scalar-relativistic CCSD(T) predicts that a neutral Mo atom interacting with a neutral In atom in vacuum (lowest electronic state found, relative to the separate atoms) (remark: not checked against measurements) has a V(r = 0.4 Å) of 5631.8 eV, a V(r = 0.45 Å) of 4016.9 eV, a V(r = 0.5 Å) of 2970.6 eV, a V(r = 0.6 Å) of 1709.6 eV, a V(r = 0.7 Å) of 1000.7 eV and a V(r = 0.8 Å) of 587.6 eV.